Crystal	Space group	Method	Result
InCdSbSe	R3m	r2SCAN+rVV10	average atomic basin volume of cadmium from Bader analysis 24.5 Å3; average atomic basin volume of indium from Bader analysis 25.3 Å3; average atomic basin volume of antimony from Bader analysis 40.6 Å3; average atomic basin volume of selenium from Bader analysis 36.3 Å3
SbCl5	P6_3/mmc	r2SCAN+rVV10 shifted to the HSE06 gap	ordinary refractive index at 589 nm 1.83; index of refraction along c at a wavelength of 589 nm 1.90
RhIr5Ga6	Cmmm	r2SCAN	ω_p 4.74 eV; √⟨v_F²⟩ 6.31 ×10⁵ m/s; electrical resistivity times electron MFP 17.6 ×10⁻¹⁶ Ω m²; ω_p,min 4.55 eV; maximum plasma frequency 4.85 eV; ρλ product along the best axis 16.4 ×10⁻¹⁶ Ω m²
ReHoBa2O6	Fm-3m	r2SCAN	PDOS(E_F) of barium 5d orbitals per eV per atom of Ba 0.080; PDOS(E_F) of holmium 5d orbitals per eV per atom of Ho 0.092; PDOS(E_F) of rhenium 5d orbitals per eV per atom of Re 2.36; PDOS(E_F) of oxygen 2p orbitals per eV per atom of O 0.23